Simulation summary

1. SiO2(101) (α-cristobalite, 4.9 single silanols/nm²), band of the Zr-Cl stretch of Cl bonded to Zr (one mode per cell) at the reacting site after the step Hf-O-H* + ZrCl4 → Hf-O-ZrCl3* + HCl (earlier: HfCl4 binds at O-H and loses Cl as HCl, then H2O replaces the grafted group's Cl with OH, releasing HCl (three times)), 1.6 nm² supercell: rev-vdW-DF2 (remark: not checked against measurements; the product may have lower forms; less sure, as it couples to atoms that were held) infrared intensity I⊥ (per cell, field perpendicular to the surface plane) 0.1 km/mol
2. hydroxylated m-HfO2(-111) with 2.3 terminal and 2.3 bridging OH groups per nm², band of the bend of OH bonded to two Hf (the lower in wavenumber of 2 such; one mode per cell) at the reacting site before the step O-H* + AlMe3 → O-AlMe2* + CH4, 1.3 nm² supercell: rev-vdW-DF2 (remark: not checked against measurements) infrared intensity I⊥ (per cell, field perpendicular to the surface plane) 29 km/mol
3. bare (111)-oriented Rh, band of the bend of CH bonded to two C and Rh (mixed with the bend of CH bonded to two C and Ru; the 6th highest in wavenumber of 6 such; 4 modes per cell) at the reacting site after the step RuCp2 → Ru(C5H5)* + C5H5*, 1.0 nm² supercell: r²SCAN+rVV10 (remark: not checked against measurements; the product may have lower forms) infrared intensity I⊥ (per cell, field perpendicular to the surface plane) 21 km/mol
4. bare Mo(110), band of the bend of CH bonded to two C and two Mo (mixed with the bend of CH bonded to two C and Mo; C-C stretch of CH bonded to two C and two Mo; the 6th highest in wavenumber of 7 such; 2 modes per cell) at the reacting site after the step RuCp2 → Ru(C5H5)* + C5H5*, 1.1 nm² cell: PBEsol (remark: not checked against measurements; the product may have lower forms) infrared intensity I⊥ (per cell, field perpendicular to the surface plane) 0.1 km/mol
5. β-Si3N4(0001) with surface densities of 6.0 nm⁻² for NH2 and 6.0 nm⁻² for NH, band of the rock of BH2 bonded to B and N (one mode per cell) at the reacting site after the step N-H* + B2H6 → N-B2H5* + H2, 1.5 nm² supercell: PBEsol (remark: not checked against measurements; the product may have lower forms; rough, from few k-points) total in-plane IR intensity per cell (both components added) 74 km/mol
6. Ge(001)-2x1 with a chemisorbed H layer, band of the antisymmetric Ge-H stretch of GeH2 bonded to two Ge (2 modes per cell) at the reacting site before the step H* + H* → H2(g) (with both atoms from the first of two neighbouring top atoms that aren't dimerised (GeH-H and GeH-H); each site atom also has an outer H), 2.6 nm² supercell: r²SCAN+rVV10 (remark: not checked against measurements) infrared intensity I⊥ (per cell, field perpendicular to the surface plane) 19 km/mol
7. bare (111)-oriented Ir, band of the Mo-Cl stretch of Cl bonded to Mo (one mode per cell) at the reacting site after the step MoOCl4 → MoOCl3* + Cl*, 1.0 nm² supercell: rev-vdW-DF2 (remark: not checked against measurements; the product may have lower forms) infrared intensity I⊥ (per cell, field perpendicular to the surface plane) 15 km/mol
8. bare (0001)-oriented Ru, band of the symmetric N-C stretch of CH3 bonded to N (5 modes per cell) at the reacting site after the step Ta(NMe2)5 → Ta(NMe2)4* + NMe2*, 1.0 nm² supercell: rev-vdW-DF2 (remark: not checked against measurements; the product may have lower forms) infrared intensity I⊥ (per cell, field perpendicular to the surface plane) 62 km/mol
9. Si(111) with adsorbed H covering the rest of the surface, band of the symmetric Si-H stretch of SiH2 bonded to Cl and Si (one mode per cell) at the reacting site after the step SiH2Cl2(g) → SiH2Cl* + Cl* (at two neighbouring top atoms (bare Si and bare Si)), 1.2 nm² supercell: PBEsol (remark: not checked against measurements; the product may have lower forms) infrared intensity I⊥ (per cell, field perpendicular to the surface plane) 4.4 km/mol
10. OH-terminated monoclinic ZrO2(-111) (4.5 bridging OH nm⁻²), band of the O-H stretch of OH bonded to two Zr (one mode per cell) at the reacting site after the step O-H* + HfCl4 → O-HfCl3* + HCl, 1.3 nm² supercell: PBEsol (remark: not checked against measurements; the product may have lower forms) infrared intensity I⊥ (per cell, field perpendicular to the surface plane) 19 km/mol
11. bare (110)-oriented Ta, band of the bend of CH bonded to two C and Ta (mixed with the C-C stretch of CH bonded to two C and Ta; bend of CH bonded to two C and two Ta; the higher in wavenumber of 2 such; one mode per cell) at the reacting site after the step RuCp2 → Ru(C5H5)* + C5H5*, 1.2 nm² supercell: rev-vdW-DF2 (remark: not checked against measurements; the product may have lower forms) infrared intensity I⊥ (per cell, field perpendicular to the surface plane) 0.0 km/mol
12. fluorinated α-Al2O3(0001), with 15.3 bridging F per nm², band of the symmetric Al-F stretch of F bonded to two Al (mixed with the skeletal bend at Al bonded to three F and three O; one mode per cell), 1.4 nm² supercell: rev-vdW-DF2 (remark: not checked against measurements; less sure, as it couples to atoms that were held) infrared intensity I⊥ (per cell, field perpendicular to the surface plane) 680 km/mol
13. clean Si0.75Ge0.25(001)-2×1 slab, band of the antisymmetric P-H stretch of PH2 bonded to Si (one mode per cell) at the reacting site after the step PH3(g) → PH2* + H* (at the two atoms of one dimer (bare Si and bare Si)), 2.4 nm² supercell: rev-vdW-DF2 (remark: not checked against measurements; the product may have lower forms) infrared intensity I⊥ (per cell, field perpendicular to the surface plane) 3.3 km/mol
14. AlN(10-10), with one NH2 on each top Al and one H on each top N, band of the N-H stretch of hydrogen-bonded NH2 bonded to Al (one mode per cell) at the reacting site before the step N-H* + N-Hf(NH2)3* → (N)2Hf(NH2)2* + NH3 (earlier: HfCl4 binds at N-H and loses Cl as HCl, then NH3 replaces the grafted group's Cl with NH2, releasing HCl (three times)), 0.9 nm² cell: PBEsol (remark: not checked against measurements; another conformer than in r2SCAN+rVV10) infrared intensity I⊥ (per cell, field perpendicular to the surface plane) 12 km/mol